| Crystal | Case | Functional | Remark | Dispersion (1 s.d.) of gallium 2p core-level shifts among the 18 such sites occupied by gallium [eV] |
|---|---|---|---|---|
| amorphous InGaZnO4 | metal with a share of the trapped electrons at interstitial H (charge -1; with two electrons trapped on metals) | LAK ΔSCF on r2SCAN geometries | not checked against measurements; a learned potential made the glass; some sites may ionize in a larger cell; some sites include a lasting rearrangement of the glass; most sites are probably less stable than at charge +1 | 0.25 |